DFT results

[PET-OMAD-S (machine-learned potential)] AlGa2 intermetallic (space group No. 227): formation energy = 0.20 eV per atom
[PET-OMAD-S (machine-learned potential)] zirconium aluminum boride (Zr4Al5B3) (space group No. 187): formation energy = -0.40 eV per atom
[r2SCAN+D3(BJ)-ATM] Ba2La2O2S3 (space group No. 12) (remark: doubtful: it includes the strain energy of another functional's geometry): formation energy = -2.91 eV per atom
[HSE] lithium aluminum iridium oxide (Li2AlIrO4) (space group No. 10): formation energy = -1.98 eV per atom
[GGA-PBEsol] In5AsSb4 (space group Imm2): formation energy = -0.09 eV per atom
[HSE] inverse perovskite La3InO: formation energy = -1.52 eV per atom
[r2SCAN+D3(BJ)] potassium sodium phosphide (KNa2P) (space group No. 59) (remark: doubtful: it includes the strain energy of another functional's geometry): formation energy = -0.43 eV per atom
[vdW-DF2] Rb4KAgTe2H2 (space group No. 139): formation energy = -0.67 eV per atom
[r2SCAN+D3(BJ)-ATM] CsKGeCl6 (space group No. 216): formation energy = -1.68 eV per atom
[r²SCAN] SrLiN (space group I4mm): formation energy = -0.12 eV per atom
[GGA-PBEsol] cobalt aluminum silicide (Co2AlSi2) (space group No. 164): formation energy = -0.62 eV per atom
[MACE-MPA-0 (machine-learned potential)] B5N2P2As (space group No. 44) (remark: doubtful: it relaxed to a cell whose proportions differ from the given one's by over 8%): formation energy = -0.26 eV per atom
[GGA-PBEsol] ordered MgSi0.25Ge0.75N2 (space group No. 1): formation energy = -0.82 eV per atom
[HSE] Be2SnZn2Te5 (space group Imm2): formation energy = -0.40 eV per atom
[SOGGA] vanadium molybdenum aluminum carbide (V3Mo3Al2C4) (space group No. 164): formation energy = -0.33 eV per atom
[r2SCAN-L] niobium tungsten ruthenium carbide (NbW3Ru2C3) (space group No. 156) (remark: doubtful: it includes the strain energy of another functional's geometry): formation energy = 0.10 eV per atom
[r2SCAN+SOC] Zn2HgSe3 (space group I212121): formation energy = -0.50 eV per atom
[SevenNet-l3i5 (machine-learned potential)] TiZnGe (space group P-6m2): formation energy = -0.28 eV per atom
[HSE] BaCuGa2 intermetallic (space group No. 166) (remark: doubtful: it includes the strain energy of another functional's geometry): formation energy = -0.33 eV per atom
[r²SCAN] Li2Al (space group Cmcm): formation energy = -0.17 eV per atom
[GGA-PBEsol] Mg7Ga (space group P-6m2): formation energy = -0.03 eV per atom
[LDA] TaSi3Ge4 (space group No. 160) (remark: doubtful: it includes the strain energy of another functional's geometry): formation energy = 0.35 eV per atom
[SevenNet-0 (machine-learned potential)] Ag2Pd3Zn intermetallic (space group No. 123): formation energy = -0.26 eV per atom
[r²SCAN] sodium lithium antimonide (NaLi2Sb) (space group No. 160): formation energy = -0.64 eV per atom